Computed values

the fourth transition state in the aqueous cleavage of the Ge-O bond of Ge(OH)-OGeOH (a cluster model of GeO) by acid hydrolysis with H3O⁺, 3 further explicit waters, etchant at 1 mol/L, associative path; at this point: Ge-O breaks by ωB97M-V/SMD//B3LYP-D4 → Wiberg bond index (WBI) for the Ge-O bond to the departing group 0.14, central Ge atomic charge (IAO) 0.93 e, IAO partial charge of the leaving oxygen atom -0.81 e
first transition state in the aqueous cleavage of the Ge-O bond of Ge(OH)3-OSiH3 (a cluster model of SiGe's oxide) by H3PO4, 6 further explicit waters, etchant at 1 mol/L, associative path; at this point: Ge-O forms by ωB97M-V/SMD//B3LYP-D4 → Wiberg bond index (WBI) for the Ge-O bond to the departing group 0.69, central Ge atomic charge (IAO) 1.77 e, IAO partial charge of the leaving oxygen atom -0.96 e, Wiberg bond index (WBI) for the incipient Ge–O bond 0.14
first transition state in the aqueous cleavage of the Ge-O bond of Ge(OH)F2-OSiH3 (a cluster model of SiGe's oxide) by OH⁻, 3 further explicit waters, etchant at 1 mol/L, associative path; at this point: Ge-O forms by ωB97M-V/SMD//B3LYP-D4 → Wiberg bond index (WBI) for the Ge-O bond to the departing group 0.72, central Ge atomic charge (IAO) 1.79 e, IAO partial charge of the leaving oxygen atom -0.98 e, Wiberg bond index (WBI) for the incipient Ge–O bond 0.12